Simulation summary

When PbHg3SeTe3 in P4/mmm is calculated with DFT (PBEsol), the atomic volume is 27.7 Å3/atom.

We ran PBE+U on cubic Ni4Cr3MgO12 in Im-3 and found that its atomic volume is 9.8 Å3/atom.

When cubic titanium (Ti) in Fm-3m is calculated with RPBE (remark: doubtful: it includes the strain energy of another functional's geometry), the ΔE vs. HCP is 60.00 meV atom⁻¹.

When SnSiO4 in Cmmm is calculated with DFT (PBEsol), the longest center-to-vertex distance in the Sn coordination polyhedron is 2.079 angstrom.

When monoclinic hafnium zirconate (HfZrO4) in P21/m (uniaxial [100] strain of +0.5%) is calculated with DFT (PBEsol), the strain energy Es is 0.190 meV atom⁻¹ and the tension-positive uniaxial stress is 1.513 GPa.

When hexagonal CdPbTe2 in P-6m2 (P = 1.5 GPa) is calculated with DFT-LDA, the atomic volume is 36.2 Å3/atom.

We ran hybrid DFT (HSE06) on hexagonal VMoSe4 in P-6m2 and found that its maximum local spin moment is 1.278 μ_B.

When orthorhombic WTiO5 in Pmn21 (-2.4% isotropic strain within the (001) plane) is calculated with DFT (r2SCAN), the atomic volume is 12.8 Å3/atom.

We ran DFT (PBEsol) on orthorhombic MoW6 in Fmmm (+1% isotropic strain within the (010) plane) and found that its longest center-to-vertex distance in the W coordination polyhedron is 2.763 angstrom and its out-of-plane strain normal to (010) is -0.859 %.

When cubic AlPtMo6 in Pm-3 (uniaxial [110] strain of -1.5%) is calculated with DFT (PBEsol), the atomic volume is 15.0 Å3/atom.

When trigonal AuBSe2 in P3m1 is calculated with DFT (PBE) (remark: doubtful), the average band velocity magnitude at EF is 7.832 10⁵ m/s.

When a 2D slab of Ge2S3Se is calculated with LAK (remark: doubtful), the valence band maximum below the vacuum level is 6.35 eV.